[r2SCAN+rVV10] clean Si(111)-2×2 with adatoms, gain peak (mostly the symmetric Si-H stretch of SiH3 bonded to Si) in the infrared difference spectrum (after less before, reacting groups only, field normal to the surface, 20 cm-1 line width) of the step SiH4(g) → SiH3* + H* (at an adatom and the nearest rest atom (bare Si and bare Si)), 1.5 nm² cell (remark: not checked against measurements; this method's intensities are noisy on Si and Ge, and weak ones by twofold or more; the product may have lower forms): IR intensity increase ΔI per cell, as one line of the same peak height = 23 km/mol